DFT results

the (11-20) trigonal Al2SrSi2 surface (P-3m1, no. 164) (8.4 Å thin film) was studied in PBE+D3, where its ionization energy equals 3.65 eV. Within PBE, trigonal HgCdSSe (P3m1, no. 156) is found to have a bulk modulus of 47 GPa. Within rev-vdW-DF2, a neutral Se vacancy (site 2 of 3) in NbMoSe3Te (P3m1) (under +0.8% of biaxial strain in the (0001) plane (on the ordered crystal's own axes), 24-atom cell) is found to have a mean outward shift of the defect site's first shell of neighbours of 0.196 Å and a largest shift of a host atom of 0.248 Å. monoclinic InGaO3 (C2/m) was studied in HSE06@PBE, where its theoretical band gap equals 3.38 eV. As measured, it has a band gap of 3.3 eV (β-Ga2O3 type, approximate). Within PET-OMat-S (machine-learned potential), tetragonal Ga2AlInAs4 (P-42m, no. 111) is found to have a volume of 25.1 Å³ per atom. Within MS2, a (001) thin film of Mo (~8 Å thick, outermost Mo replaced by W) is found to have a density of states within about 0.2 eV of the Fermi level of 1.297 states/eV per atom. cubic AlNiCoRu (F-43m, no. 216) was studied in PET-OMat-S (machine-learned potential), where its formation energy equals -0.17 eV per atom. Within PBEsol, Cd incorporated on the Li sublattice in monoclinic NbLiO3 (C2/m, no. 12) (site fraction 1/6) is found to have a lattice constant a of 5.058 Å, a lattice constant b of 9.663 Å, a lattice constant c of 5.155 Å, a mean distance from the doped site to its 4 nearest neighbours of 2.264 Å and a change in volume per atom of 4.509 %.